r2SCAN+rVV10 predicts that the reaction GeH3SiH3(g) → GeH2SiH3* + H* (dissociative adsorption) at two bonded surface atoms (bare Ge and bare Ge) on otherwise H-covered Ge(110) (1.36 nm² cell) has a R(Ge-Ge) in the transition-state geometry, new bond of 2.99 Å, a R(H-Ge) in the transition-state geometry, new bond of 1.64 Å, a R(Ge-H) in the transition-state geometry, bond broken of 1.90 Å and a lower-bound estimate of the transition structure's imaginary frequency of 272 cm-1.